Ga/Ta co-substituted rutile TiO$_{2}$ (1 Ga and 1 Ta per 16 f.u., each replacing one Ti), lowest arrangement found, stress-free, space group Fmmm, the ideal rutile cell's axes a ≤ b by r2SCAN+rVV10 (remark: this method missed its lab check; undoped rutile TiO2 comes out much too soft) -> ω$_{soft}$ (E ∥ a) 52 1/cm, ω$_{soft}$ (E ∥ b) 52 1/cm, soft-mode frequency ω$_{s}$ in the c direction 65 1/cm, a-axis soft-mode contribution normalized to the a-axis ionic dielectric constant 0.29, soft-mode fraction of the ionic dielectric constant along b 0.29, ratio of the soft-mode dielectric strength to the ionic permittivity along c 0.31